The reaction Si-O + HF → Si-F + H-O of one molecule with one Si-O bond in low-density non-crystalline SiO2 (for one 1.61 Å Si–O bond chosen for its low-energy transition state, attacked Si coordinated by 4 O, leaving O by 2 Si, Si–O–Si angle 125°) was studied in PBE0-D3(BJ) on r²SCAN+rVV10 geometries (remark: barely checked against measurements; the glass is a bond-switching model; probably about 0.2 eV too low, to judge by coupled cluster on molecules; the highest of 2 saddles), where its transition-state energy relative to the gas-phase molecule and pristine glass equals 0.51 eV and its energy barrier relative to the most stable pre-reaction complex at the bond equals 0.73 eV.

Within RPBE + a Boltzmann size-effect model, L1₁-ordered PtCu (orientation-averaged, single crystal, diffuse surface scattering (p = 0)) (remark: not checked against measurements; its bulk resistivity comes from a calculation that missed its lab check) is found to have a 295 K resistivity of a square nanowire, 5 nm × 5 nm cross-section of 24.0 μΩ·cm, a 295 K resistivity of a square nanowire, 10 nm × 10 nm cross-section of 13.9 μΩ·cm, a 295 K resistivity of a square nanowire, 20 nm × 20 nm cross-section of 8.79 μΩ·cm and a 295 K resistivity of a square nanowire, 50 nm × 50 nm cross-section of 5.72 μΩ·cm.

the bond scission of adsorbed SiH2F that gives SiHF* and H* on rhodium (211) was studied in RPBE//rev-vdW-DF2 (remark: not checked against measurements; a bond is so stretched that an adsorbate may be little more than its pieces), where its reaction energy at infinite separation of the adsorbed species equals -0.55 eV.

A surface Hf atom (bonded to 6 O, and to O of the adsorbate; 3.3 Å below the adsorbate-free surface's top heavy atom; one of 2 alike) beside intact adsorbed hexafluoroacetylacetone (enol) on amorphous HfO2 with a surface OH density of 6.7 nm⁻² (at a coverage of 0.84/nm²) was studied in HSE06 ΔSCF on r²SCAN+rVV10 geometries (remark: its lab check passed, but had no case like this; one small patch, and a learned potential made the glass; its calibration, in a metal, may not carry over; at best metastable, as a reacted form is lower; a bond of the surface opens; less sure for a transition metal in a compound), where its BE(Hf 4f7/2) relative to E_vac of the surface prior to adsorption (single-line experimental calibration) equals 21.03 eV.

Within harmonic transition-state theory on rev-vdW-DF2, *NH3 → *NH2 + *H on Mo(110) predosed with chlorine to 8.9 atoms nm⁻² (1.12 nm² surface supercell) (remark: this method missed its lab check on clean surfaces' barriers; the barrier may be too high, as the path starts above the reactants' lowest state) is found to have a log10 of the probability of reaction per impinging gas molecule at 300 °C, provided the layer does not block it of -10.6.

Within r²SCAN+rVV10, one Sb atom on free-standing monolayer 1H-WS2 with two neighbouring S vacancies in the upper face (where it lands from below) is found to have a Bader charge on the Sb atom of 0.34 e, a local magnetic moment on the Sb atom from Hirshfeld partitioning of 1.25 μB, a total magnetic moment of 1 μB and a shortest Sb–S interatomic distance of 2.43 Å.

the reaction CH3C(CH3)NC(CH3)(O)O* → CH3C(CH3)N* + CH3C(O)O* on Cu(111) was studied in harmonic transition-state theory on optB88-vdW//rev-vdW-DF2 (remark: the same calculation in rev-vdW-DF2 missed its lab check on barriers), where its 200 °C forward rate constant, log10(k/s⁻¹) equals 10.4, its 300 °C forward rate constant, log10(k/s⁻¹) equals 10.8, its 400 °C forward rate constant, log10(k/s⁻¹) equals 11.1 and its log10(k_rev/s⁻¹) at 300 °C, per site at unit coverages equals -2.7.

Within transition-state theory on rev-vdW-DF2//r²SCAN+rVV10, tetrakis(dimethylamido)hafnium adsorbed on OH-terminated amorphous TiO2 (4.1 OH nm⁻²) (10 Pa gas pressure, 1.46 nm² cell) (remark: not checked against measurements; one patch of a glass that a learned potential made) is found to have a log10 of the equilibrium fractional coverage of the molecular (non-dissociated) precursor state at 250 °C, ignoring its reactions of -2.9.

A Ga atom (bonded to 4 O; 3.74 Å from the defect) at an O vacancy (charge 0; the missing O was bonded to 4 In; nearest metals In at 1.6 Å, In at 2.0 Å, In at 2.2 Å, In at 2.6 Å and Ga at 3.7 Å) in amorphous multicomponent oxide with In, Ga and Zn cations in a mole ratio of 4:1:1 was studied in r²SCAN (remark: not checked against measurements; a learned potential made the glass; it may ionize in a larger cell; with the core hole its sign may differ), where its initial-state chemical shift of the Ga 1s binding energy from its mean in the defect-free film equals 0.01 eV and its initial-state Ga 1s core-level binding energy shift relative to the same atom in the defect-free structure equals 0.13 eV.

Within detailed balance with unit sticking on optB88-vdW//rev-vdW-DF2, AlCl adsorbed on Al-terminated θ-CuAl2(001) (remark: the same calculation in rev-vdW-DF2 missed its lab check on binding energies) is found to have a log₁₀ of the desorption rate coefficient in s⁻¹ at 200 °C of -0.8, a log₁₀ of the desorption rate coefficient in s⁻¹ at 300 °C of 2.1 and a log₁₀ of the desorption rate coefficient in s⁻¹ at 400 °C of 4.1.

Within ωB97M-V//PBE0-D3(BJ), the gas-phase reaction Hdmpd → CH3C(CH3)CHCCH2 + CH3 (Hdmpd: 2,4-dimethyl-1,3-pentadiene, dmpd: 2,4-dimethylpentadienyl) is found to have a reaction enthalpy ΔrH at T = 298 K of 362.6 kJ/mol.

Within RPA@PBEsol//r²SCAN+rVV10, NH3 on suspended monolayer hexagonal BN (adsorbed without dissociation, 0.74/nm²) (remark: not checked against measurements) is found to have an adsorption energy E_ads (negative = exothermic) of -0.10 eV.

the gas-phase reaction CoCp(CO)2 + Si(NH2)4 → Co(NHSi(NH2)3)(CO)2 + CpH (second reactant: a molecular model of an amino group; surface modeled: silicon nitride) was studied in ωB97X-D3(BJ) (remark: the new group bends back onto the metal, which a surface may not allow; a ground state's spin is unsure), where its entropy of reaction at 298 K and 1 bar equals 37.6 J/(mol K) and its change in zero-point energy on reaction equals -9.6 kJ/mol.

The reaction AsH3(g) + H* → AsH2* + H2(g) (exchange with a surface group; the two bonds swap partners) at a surface Ge atom on hydrogen-covered germanium (111) surface (surface cell area 1.25 nm²) was studied in HSE06-D3(BJ)//r²SCAN+rVV10 (remark: not checked against measurements), where its activation barrier from the adsorbed state equals 1.81 eV, its ΔE‡ measured from the infinitely separated reactants equals 1.56 eV, its reverse activation energy from the adsorbed products equals 2.26 eV and its overall energy barrier including desorption (largest rise from any state to a later one) equals 1.81 eV.

Within PBEsol, AlN in the wurtzite structure ((0001) layer biaxially strained by +2%) (remark: not checked against measurements) is found to have an a-axis length of 3.175 Å and a c lattice parameter of 4.919 Å.

the self-trapped-hole peroxide state (q = +2) in a-In-Ga-Zn-O with In:Ga:Zn = 5:1:3 (within a few Å of a VBM O site, initial bond lengths: O–Zn 2.00 Å, O–In 2.09 and 2.14 Å) was studied in HSE06 (relaxed in HSE06) (remark: a learned potential made the glass; not checked against measurements, and a related check on crystals missed; one site in one model), where its effective correlation energy U equals -0.62 eV.